Simulation summary

Sr2PtPd3 (R-3m), neutral Pd vacancy, 24-atom cell, from the pure elements; DFT-HSE06 (remark: doubtful: it includes the strain energy of another functional's geometry); energy of formation 1.91 eV
Mn$_4$ZnGaC$_2$ (P-6m2); PET-OMat-S (machine-learned potential); mean atomic volume 11.2 Å³/atom
Ca2RhNiGe2 (P-4m2), neutral Ni vacancy, 24-atom cell, from the pure elements; DFT-PBEsol; energy of formation 1.28 eV
Bi$_4$V$_2$O$_{11}$ (P-1), neutral antisite vanadium on the Bi sublattice (site 2 of 2), vs. pure elements, 34 atoms/cell; DFT-HSE06; energy of formation -3.09 eV
ordered Hf$_2$Sb$_{0.75}$As$_{0.25}$ (Amm2); DFT-PBEsol; mean atomic volume 20.7 Å³/atom
Pb2CdS2Se (I4/mmm), P substituting for S, 25% P; DFT-PBEsol; density of states within about 0.4 eV of the Fermi energy 0.205 states/eV per atom
η2-AlCu, neutral point defect Vac$_{\mathrm{Cu}}$ (site 2 of 3), supercell size: 30 atoms, chemical potential limit: Al-rich; DFT-PBEsol; energy of formation 0.48 eV
Ti$_3$B$_4$ (Immm), (010) surface plane, slab thickness = 6.5 Å; DFT-r2SCAN; WF 4.36 eV
HfPd2Cu (P4/mmm), (110) surface, 7.1 Å film; DFT-r2SCAN (remark: doubtful); WF 4.36 eV
Ni4MnFe3 (I4/mmm); DFT-PBEsol; magnetic moment per atom 1.47 μB/atom
CsPtF6 (R-3m); DFT-HSE06 (remark: doubtful: the cells may be in different spin or electronic states, so their differences needn't come from the stated change); density of states within about 0.2 eV of the Fermi energy 0.998 states/eV per atom
SrPbHf$_2$O$_6$ (Amm2), point defect Se$_{\mathrm{O}}$ (site 4 of 4), site fraction 1/18; GW (G0W0@r2SCAN); computed largest gap near E$_F$ 4.244 eV; computed energy gap between occupied and unoccupied states 4.244 eV
Mg$_2$NiSi (P6$_3$/mmc), (11-20) surface plane, slab thickness = 4.1 Å; DFT (LDA) (remark: doubtful: it includes the strain energy of another functional's geometry); surface energy σ 1.18 J/m2
Hf$_2$Pt$_9$Bi (P4/mmm); optB88-vdW; density of states within about 0.4 eV of the Fermi energy 0.445 states/eV per atom
Mg$_2$La$_3$In (P4/mmm), (101) surface plane, slab thickness = 14.8 Å; MS-B86bl; density of states within about 0.2 eV of the Fermi energy 1.063 states/eV per atom
ordered Mg$_{0.4}$Zn$_{0.6}$Se (I-4m2), (100) surface plane, slab thickness = 8.1 Å; DFT-HSE06; electron affinity χ 3.42 eV
CoIn$_2$ (Fddd), (100) surface plane, slab thickness = 5.2 Å; DFT-HSE06; magnetic moment per atom 0.55 μB/atom
Zn6S2SeTe3 (Cm); DFT-HSE06; computed E$_{gap}$ 1.82 eV
BaRu$_2$O$_6$ (P-31m); DFT-PBEsol; density of states within about 0.2 eV of the Fermi energy 0.563 states/eV per atom
Pt$_4$Si (P4/nmm); DFT-PBEsol; VRH shear modulus G 78.16 GPa; modulus of elasticity (Hill average) 212.4 GPa; elastic constant C$_{11}$ 331.4 GPa; elastic constant C$_{12}$ 233.1 GPa; elastic constant C$_{13}$ 193.6 GPa; elastic constant C$_{33}$ 354.1 GPa
ScNi$_4$Ga (F-43m), point defect Co$_{\mathrm{Ni}}$, site fraction 1/16; vdW-DF-cx (remark: doubtful: it includes the strain energy of another functional's geometry); substitution energy E$_{sub}$ 0.35 eV
ScRu$_3$Sn$_2$ (P-3m1), (10-10) surface plane, slab thickness = 11.7 Å; DFT-PBEsol; density of states within about 0.2 eV of the Fermi energy 0.635 states/eV per atom
Ag2RhCl6 (R-3, No. 148); rVV10; incompressibility 28 GPa
YPtCuGa2 (P4/nmm), Al substituting for Pt, 1 in 6; DFT-HSE06 (remark: doubtful: it includes the strain energy of another functional's geometry); substitution energy E$_{sub}$ 1.59 eV